## SrTeO4 (010) surface [Pbcn]
DFT-r2SCAN results
ionization potential: 5.7 eV

## Ti4CrBi2 (110) surface [I4/mcm]
DFT-r2SCAN results
surface energy: 0.9 J/m²